| crystal | system | functional | remark | result |
|---|---|---|---|---|
| SiO2(101) (α-cristobalite, single SiOH: 4.9 nm⁻²) | O atom (in C10H18HfNO; bonded to C and Hf; accepting an H bond from O) of the adsorbed product of the step O-Hf(C5H5)(NMe2)2* + iPrOH → O-Hf(C5H5)(NMe2)(OiPr)* + HNMe2 (earlier: HfCp(NMe2)3 binds at O-H and loses NMe2 as HNMe2), coverage 0.61 per nm² | HSE06 ΔSCF on r2SCAN+rVV10 geometries | its lab check passed, but had no case like this; the product may have lower forms | O 1s XPS peak position on a binding-energy scale zeroed at the adsorbate-free surface's vacuum level and calibrated with one measured line 536.83 eV; O 1s chemical shift referenced to the substrate's own O 1s line -1.12 eV |
| amorphous Al2O3 with 7.2 OH per nm² | surface O atom (bonded to 2 Al, and to Al of the adsorbate; accepting an H bond from O; 1.3 Å below the adsorbate-free surface's top heavy atom) beside reacted Al(NMe2)3 (turned into C6H19AlN3 (with H from the slab, on Al and O)), coverage 0.90 per nm² | r2SCAN ΔSCF on r2SCAN+rVV10 geometries | its lab check passed, but had no case like this; one small patch, and a learned potential made the glass; the surface is metastable, as it has a lower form; other products may be lower | O 1s XPS peak position on a binding-energy scale zeroed at the adsorbate-free surface's vacuum level and calibrated with one measured line 536.17 eV; O 1s chemical shift referenced to the substrate's own O 1s line 0.14 eV; ΔBE_initial(O 1s) vs. substrate peak 0.12 eV; O 1s core-level shift from the substrate line (final-state part only) 0.02 eV |
| hydroxylated monoclinic HfO2(001) surface (7.6 bridging OH/nm²) | surface O atom (bonded to 2 Hf; accepting an H bond from O; 0.3 Å below the surface's top heavy atom; one of 4 alike) | PBEsol ΔSCF on r2SCAN+rVV10 geometries | its lab check passed, but had no case like this | O 1s binding energy (referenced to the vacuum level, calibrated to one measured line) 534.83 eV; O 1s chemical shift referenced to the substrate's own O 1s line -0.58 eV |